First-principles data

zirconium rhodium boride ZrRh3B [Pm-3m, #221] by DFT (r2SCAN) => phonon free energy F_ph(50 K) 43 meV/atom, phonon free energy F_ph(100 K) 40 meV/atom, phonon free energy F_ph(200 K) 23 meV/atom, phonon free energy F_ph(298 K) -4 meV/atom, phonon free energy F_ph(600 K) -127 meV/atom, phonon free energy F_ph(1000 K) -348 meV/atom
ordered Mg0.25Cd0.75Te [P-43m, #215] by r2SCAN+rVV10 => phonon free energy F_ph(50 K) 20 meV/atom, phonon free energy F_ph(100 K) 12 meV/atom, phonon free energy F_ph(200 K) -18 meV/atom, phonon free energy F_ph(298 K) -60 meV/atom, phonon free energy F_ph(600 K) -231 meV/atom, phonon free energy F_ph(1000 K) -517 meV/atom